Computed values

Ba-Cu-Au compound Ba$_2$CuAu [R3m, no. 160]; TM (remark: doubtful: the cell isn't fully relaxed); formation energy -0.25 eV per atom
PbCd$_4$STe$_4$ [R3m, no. 160]; PET-OMAD-S (machine-learned potential); formation energy -0.34 eV per atom
Sb2Se5 [Fdd2]; DFT-PBEsol; formation energy -0.03 eV per atom
lanthanum cobalt nickel selenide La$_2$CoNiSe$_6$ [R$\bar{3}$, no. 148]; hybrid DFT (HSE06); formation energy -1.14 eV per atom
Ti2WNbRu4 [P4/mmm]; DFT (r2SCAN); formation energy -0.37 eV per atom
Hg$_3$NI$_3$ [Pm, no. 6]; PET-OMAD-S (machine-learned potential); formation energy 0.01 eV per atom
sodium magnesium silver fluoride NaMgAgF$_6$ [P312, no. 149]; DFT (r2SCAN); formation energy -2.38 eV per atom
Nb-Pt-Ga compound Nb$_6$PtGa [Pm$\bar{3}$, no. 200]; DFT (LDA); formation energy -0.33 eV per atom
lutetium nickel fluoride LuNiF$_6$ [R$\bar{3}$, no. 148]; DFT (r2SCAN) (remark: doubtful: the cell isn't fully relaxed); formation energy -3.09 eV per atom
tantalum zinc germanide TaZnGe$_2$ [P4/nmm, no. 129]; r2SCAN+SOC; formation energy 0.02 eV per atom
Sn$_3$Sb$_2$Se$_6$ [P$\bar{3}$1m, no. 162]; hybrid DFT (HSE06); formation energy -0.26 eV per atom
barium indium hydride BaIn$_2$H$_2$ [P$\bar{3}$m1, no. 164]; PET-OMAD-S (machine-learned potential); formation energy -0.39 eV per atom
TaNa$_3$Se$_2$Po$_2$ [Fmm2, no. 42]; PBEsol+SOC (remark: doubtful: it includes the strain energy of another functional's geometry); formation energy -0.59 eV per atom
tantalum aluminum fluoride TaAlF$_6$ [Fm$\bar{3}$m, no. 225]; hybrid DFT (HSE06); formation energy -2.89 eV per atom
Zn$_4$HgSe$_2$Te$_3$ [R3m, no. 160]; PBEsol+D3(BJ) (remark: doubtful: it includes the strain energy of another functional's geometry); formation energy -0.31 eV per atom
lanthanum germanide LaGe$_5$ [Immm, no. 71]; DFT (r2SCAN); formation energy -0.27 eV per atom